Lu2Ge2O7 [P41212], compare: structure by LDA against the same structure => energy in LDA above the lower structure in its try's report 66 meV per atom
anti-CdI2-type Ti2O, compare: structure by LDA against the same structure => energy in LDA above the lower structure in its try's report 35 meV per atom
SrPtGe [Pnma], compare: structure by LDA against the same structure => energy in LDA above the lower structure in its try's report 66 meV per atom
rocksalt TaN, compare: structure by LDA against the same structure => energy in LDA above the lower structure in its try's report 286 meV per atom
SnCdCa [P-62m], compare: structure by LDA against the same structure => energy in LDA above the lower structure in its try's report 25 meV per atom
Ga2Zr [Cmmm], compare: structure by LDA against the same structure => energy in LDA above the lower structure in its try's report 15 meV per atom
LiF [P4_2/mnm], compare: structure by LDA against the same structure => energy in LDA above the lower structure in its try's report 60 meV per atom
MgTeO4 [Cmmm], compare: structure by LDA against the same structure => energy in LDA above the lower structure in its try's report 21 meV per atom